Simulation summary

LDA run on Hf₁₅TaC₈N₈ (P1) finished: volume per atom = 11.5 Å³ per atom
r²SCAN+rVV10 run on ordered Mg₀.₂₅Zn₀.₇₅Te (Pmn2₁) finished: formation enthalpy = -0.64 eV atom⁻¹
r2SCAN run on Ru₁₅InB₂₄ (P3m1) finished: net magnetization = 0.00 Bohr magnetons per atom
HSE06 run on LiLaSe₂ (R3̄m) finished: calculated smallest direct gap = 3.26 eV, calculated energy gap including spin-orbit interaction = 2.40 eV
r2SCAN run on ZrP₂ (Pnma) finished: formation enthalpy = -1.08 eV atom⁻¹
HSE06 with spin-orbit coupling where it matters, averaged at 300 K, over all directions run on InGaSe3 (P61) finished: average effective mass of holes with the HSE06 hybrid functional = 2.29 mₑ
r2SCAN run on CaMg₄Zn (Pmma) finished: average formation energy E_f for a vacancy set = 0.87 eV
HSE06 with spin-orbit coupling run on SbAsTe₃ (C2/m) finished: calculated energy gap = 0.66 eV
the study of a defect (r²SCAN, against HSE06's band edges) run on CaGeO₃ perovskite (Pnma), Nᵢ defect finished: defect formation energy for a midgap Fermi level, minimized over the allowed atomic chemical potentials = 6.50 eV, formation energy of the interstitial with the Fermi level at midgap, referenced to the pure element = 5.47 eV
r²SCAN, against HSE06's band edges run on y-Y₂Si₂O₇, Agᵢ defect finished: donor ionization energy = 1.90 eV, acceptor ionization energy = 5.17 eV, trap depth of the deepest defect level, relative to the nearest band edge = 1.90 eV
G0W0 from r²SCAN run on KLiBi₂S₄ (R3̄m) finished: bandgap calculated with G0W0 = 2.34 eV
r²SCAN+rVV10 run on SrAc₅Te₈ (I4̄) finished: calculated energy gap = 0.00 eV